formula & space group & system & method & remark & result \\
\hline
pristine (10-10) surface of wurtzite ZnO & - & ordered monolayer of the phosphonic acid C2H7O3P (R-PO(OH)2 → RPO3H* + H*, R = ethyl, H* on a surface anion) & BEEF-vdW on rev-vdW-DF2 geometries & not checked against measurements; a small difference, which magnifies errors; at one density or more, a proton has passed between the heads, so the equation gives their average form & reaction energy per additional molecule as coverage goes from 2.98 to 3.98 nm⁻² (negative if favourable) -1.3 eV \\
TaC & Fm-3m & vanadium impurity atoms dissolved, chemical potentials bounded by the elemental phases or spontaneous vacancy formation, competing compounds not considered & optB86b-vdW on r2SCAN geometries & not checked against measurements & equilibrium activation energy for diffusion by the interstitial mechanism, relative to its most stable site (Ta-rich limit) 8.82 eV; equilibrium activation energy for diffusion by the interstitial mechanism, relative to its most stable site (C-rich limit) 9.42 eV \\
Ru(0001) (clean surface) & - & C atom (bonded to 3 H and C; one of 4 alike) of intact adsorbed Zr(NEtMe)4, adsorption density 0.63 nm⁻² & r2SCAN ΔSCF on r2SCAN+rVV10 geometries & not checked against measurements & core-level C 1s binding-energy shift (relative to C bonded to 3 H and C in gaseous Zr(NEtMe)4, after adding the adsorbate-free surface's work function) -0.32 eV; initial-state part of the C 1s shift (relative to C bonded to 3 H and C in gaseous Zr(NEtMe)4, after adding the adsorbate-free surface's work function) 1.92 eV; final-state (screening) part of the C 1s shift (relative to C bonded to 3 H and C in gaseous Zr(NEtMe)4, after adding the adsorbate-free surface's work function) -2.24 eV \\
amorphous Ga2O3 & - & Ga atom (neighbours O at 1.86, 1.87, 1.88 and 1.98 Å; H at 1.97 Å; nearest metal Ga at 2.91 Å; 1.97 Å from the defect) at an O vacancy holding one H (charge 0; as H on metal; the missing O was bonded to 3 Ga; nearest metals Ga at 1.5 Å, Ga at 1.7 Å, Ga at 2.7 Å, Ga at 2.8 Å and Ga at 3.4 Å) & LAK on r2SCAN geometries & a learned potential made the glass; this form is never the stable one in HSE06 & s contribution to the local spin moment in the PAW sphere 0.010 electrons; spin-up minus spin-down p occupancy of the atom's PAW sphere 0.011 electrons; d contribution to the atomic spin moment inside the PAW sphere 0.006 electrons \\
hydroxylated α-cristobalite SiO$_{2}$(101) (4.9 OH/nm², single silanols) & - & etch step (*O)3Si(SH) + HF(g) + H2O(g) → (*O)3SiF + H2O(g) + H2S(g) (HF replacing SH, with H2O as the proton's relay), computational cell spanning 1.63 nm² in the surface plane & HSE06-D3(BJ)//r2SCAN+rVV10 with a ωB97M-V cluster correction & not checked against measurements & coadsorption energy E$_{coads}$ of both reactant molecules (negative = bound) -1.25 eV \\
atomic C adsorbed on Ru/Si-terminated CsCl-type RuSi(110) precovered with 6.2 CO per nm² & - & 0.97 nm² cell & optB88-vdW//rev-vdW-DF2 & the same calculation in rev-vdW-DF2 missed its lab check on clean surfaces & formation energy relative to CH$_{4}$(g) and H$_{2}$(g) 2.24 eV; change in E$_{ads}$ with respect to the pristine surface (positive = less strongly bound) 0.06 eV \\
the reaction HfI4(g) + 5 SiHCl3(g) → HfSi(s) + 4 SiCl3I(g) + H2(g) + 3 HCl(g) & - & - & optB88-vdW//rev-vdW-DF2 & this method missed its lab check, putting depositions too far uphill & ΔE$_{rxn}$ (electronic) 3.70 eV; reaction free energy at 200 °C with each gas at 1 bar 2.61 eV; reaction free energy at 300 °C with each gas at 1 bar 2.41 eV; reaction free energy at 400 °C with each gas at 1 bar 2.20 eV \\
gaseous GeHI3 & - & name: triiodogermane & binary-encounter-Bethe (BEB) theory on G0W0 levels//ωB97X-D3(BJ) & not checked against measurements & rate coefficient for ionization by electron impact (Maxwell–Boltzmann distribution, k_BT_e = 2 eV) 1.1e-15 m³/s; rate coefficient for ionization by electron impact (Maxwell–Boltzmann distribution, k_BT_e = 3 eV) 7.7e-15 m³/s; rate coefficient for ionization by electron impact (Maxwell–Boltzmann distribution, k_BT_e = 5 eV) 4.3e-14 m³/s; rate coefficient for ionization by electron impact (Maxwell–Boltzmann distribution, k_BT_e = 10 eV) 1.9e-13 m³/s \\
CH$_{2}$CHCH$_{2}$* → CH$_{2}$CHCH* + H* on Al-precovered Al/Ir-terminated IrAl(110) (3.9 Al/nm²) & - & 1.02 nm² of surface per periodic cell & harmonic transition-state theory on RPBE//rev-vdW-DF2 & the barrier may be too high, as the path starts above the reactants' lowest state & base-10 logarithm of the forward reaction rate constant in s⁻¹ at 200 °C 1.2; base-10 logarithm of the forward reaction rate constant in s⁻¹ at 300 °C 3.2; base-10 logarithm of the forward reaction rate constant in s⁻¹ at 400 °C 4.6; log10 of the reverse rate constant in s⁻¹ at 300 °C, per site at unit coverages 0.4 \\
interstitial hydrogen in amorphous indium hafnium oxide (In:Hf = 5:1) & - & H bound to In/Hf at 1.76/2.00 Å, q = -1, no O closer to H than the one at 2.31 Å & r2SCAN & a learned potential made the glass; this method's wavenumbers just missed their lab check & top harmonic frequency among the H vibrations 1902 1/cm; Bader net charge on hydrogen -0.49 e \\
supported Ni_2 cluster on NH$_{2}$- and NH-covered β-Si$_{3}$N$_{4}$(10-10) (4.5 and 4.5 per nm², respectively) & - & lowest-energy geometry found, no chemical reaction with the support & HSE06+D3(BJ)//r2SCAN+rVV10 & the same calculation in r2SCAN+rVV10 missed its lab check; may include a change of the surface itself; an atom lies within the surface; a lower flat form between the capping groups may have been missed; rests on an intact structure that is metastable against reacting with the surface & average adatom–adatom binding energy per atom of the cluster, isolated-adatom reference (positive = attractive) 0.93 eV; binding energy of one atom to the rest of the adsorbed cluster, relative to an isolated adatom (positive if bound) 1.87 eV \\
Nb & Im-3m & free-standing [100] NW (diameter 0.46 nm), 3-atom repeat unit & r2SCAN & this method missed its lab check on elements' work functions; magnetic here, unlike the bulk, perhaps spuriously & Φ 3.48 eV \\
corundum (Al$_{2}$O$_{3}$) & - & tantalum at an interstitial site, charge -1, spin 1, about C1 symmetry, nucleus: O with 3 Al at 1.86 to 1.94 Å and 1 Ta at 2.14 Å, 2.14 Å from the atom with the most spin & HSE06 & this charge is never the stable one; the ground state is unsure & site-projected net spin of p character (PAW sphere) 0.036 electrons \\
amorphous In-Zn-O with In:Zn = 1:1 & - & O atom (bonded to 1 In and 3 Zn; to 1 In and 2 Zn without the defect; 3.36 Å from the defect) at an O vacancy with one H 3.6 Å away (charge -1; as H on metal; the missing O was bonded to 1 In and 3 Zn; the metals nearest to the vacant site are In at 2.0 Å, Zn at 2.1 Å, In at 2.4 Å, In at 2.6 Å and Zn at 3.1 Å) & r2SCAN & such values missed their lab check; a learned potential made the glass; it may ionize in a larger cell; metals trap two of the electrons, and in HSE06 such forms are almost never as stable as charge +1; the sign means little, as η is near 1 & oxygen-17 quadrupolar coupling C_Q 2.85 MHz; asymmetry η$_{Q}$ of the quadrupole coupling tensor 0.90 \\
near-interface V_S–F defect in an a-HfO$_{2}$/ML WS$_{2}$ stack & - & d = 1.5 Å from interface 1 into ML WS$_{2}$ & HSE06+D3(BJ) & one site in one model; includes a wider rearrangement of the stack; its depth differs with its charge; this method missed its lab check & CTL (0/-2) referenced to the VBM of single-layer WS$_{2}$ 1.78 eV \\
amorphous In-Ga-Zn-O (In:Ga:Zn = 1:1:2) & - & Zn atom (bonded to 4 O; 1.88 Å from the defect) at an O vacancy (charge +2; the missing O was bonded to 4 Zn; nearest metals Zn at 1.9 Å, Zn at 2.2 Å, Zn at 2.4 Å, Zn at 2.7 Å and Zn at 2.9 Å) & LAK on r2SCAN geometries & such values missed their lab check; a learned potential made the glass & ⁶⁷Zn C_Q 42.7 MHz \\
AlN(10-10), with one OH on each top Al and one H on each top N & - & those unreacted O-H bonds that were held in place (3 per cell) around the step O-H* + Hf(NMe2)4 → O-Hf(NMe2)3* + HNMe2, 0.9 nm² cell & finite-field PBEsol & not checked against measurements; the product may have lower forms; each bond is taken as a local mode & total IR intensity of their stretching modes after the reaction step (electric field normal to the surface) 40 km/mol \\
the gas-phase ligand exchange Pt(CH2CHCH2)2 + Si2H6 → PtH(CH2CHCH2) + CH2CHCH2SiH2SiH3 & - & - & ωB97M-V//ωB97X-D3(BJ) & not checked against measurements & reaction enthalpy ΔH$_{r}$ (298 K) 105.6 kJ/mol; Gibbs free energy of reaction at 100 °C and 1 bar 85.9 kJ/mol; Gibbs free energy of reaction at 200 °C and 1 bar 81.2 kJ/mol; Gibbs free energy of reaction at 300 °C and 1 bar 76.5 kJ/mol; Gibbs free energy of reaction at 400 °C and 1 bar 72.0 kJ/mol \\
a shorted capacitor of wurtzite Al0.67Sc0.33N (0001) between Pt(111) electrodes & - & 8 cation planes thick, ordered alloy with zigzag chains of the rarer cation, fcc Pt strained to fit the film, single domain, with 1/3 F added for each outermost cation at its top interface, at the bottom electrode & spin-polarized r2SCAN+rVV10 on geometries relaxed without spin & the same calculation in r2SCAN+rVV10 missed its lab check; an interface reacted; includes any change in the interface's bonding & electron barrier change ΔΦ$_{n}$ upon polarization switching (away from the electrode minus toward it) -0.46 eV \\
amorphous In-Ga oxide (In:Ga = 1:2) & - & O atom (bonded to 1 In and 3 Ga; to 1 In and 2 Ga without the defect; 2.89 Å from the defect) at interstitial H (charge -1; as a hydroxyl; nearest metals Ga at 2.3 Å, Ga at 2.5 Å, In at 2.5 Å, Ga at 2.9 Å and In at 3.0 Å) & r2SCAN & such values missed their lab check; a learned potential made the glass; metals trap two of the electrons, and in HSE06 such forms are almost never as stable as charge +1; includes a lasting rearrangement of the glass & oxygen-17 quadrupolar coupling C_Q -1.14 MHz; asymmetry η$_{Q}$ of the quadrupole coupling tensor 0.42 \\
Si diffusion along the Σ11 (113)[1-10] symmetric tilt grain boundary in fcc Ir & - & - & PBEsol & the same calculation in r2SCAN missed its lab check & migration barrier of the Si_Ir–V_Ir complex in the [1-10] direction 1.59 eV; migration barrier of the Si_Ir–V_Ir complex in the [33-2] direction 2.12 eV \\
cubic Y2O3 & Ia-3 & Ge on Y's site next to interstitial O, in its lowest form at each charge & r2SCAN & the supercell may bias an open shell's anisotropy; not checked against measurements & biaxial strain coefficient of the defect formation energy ((001) plane, tensile positive), lowest value over all orientations, charge state +2, Fermi energy at the valence-band edge 9 meV/%; biaxial strain coefficient of the defect formation energy ((001) plane, tensile positive), highest value over all orientations, charge state +2, Fermi energy at the valence-band edge 42 meV/%; strain derivative of the defect formation energy for uniaxial stress along [110] (tensile strain positive), charge state +2, E$_{F}$ at the VBM, minimum over defect orientations -33 meV/%; max. dE_f/dε over orientations (uniaxial stress ∥ [110], tensile ε > 0, q = +2, E$_{F}$ = E$_{VBM}$) 40 meV/% \\
the gas-phase protolysis Sn(CH3)3I + HI → Sn(CH3)2I2 + CH4 & - & - & PW6B95-D3(BJ)//ωB97X-D3(BJ) & - & reaction enthalpy ΔH$_{r}$ (298 K) -136.4 kJ/mol \\
bilayer of GaSe-type GaInS2 (S-Ga-In-S from the bottom) in AbbA CaaC stacking & - & site order: bottom to top, uppercase = anion & rev-vdW-DF2 with spin-orbit coupling & not checked against measurements & highest valence-band energy minus the top-side vacuum energy, at 0.21 of the way from the Γ point to the K point -6.538 eV; VBM weight on layer 1 from the bottom 29 %; VBM weight on layer 2 from the bottom 71 %; conduction band minimum at Γ relative to the top vacuum level -5.213 eV; projected weight of the lowest-energy conduction band state on layer 1 from the bottom 75 %; projected weight of the lowest-energy conduction band state on layer 2 from the bottom 25 % \\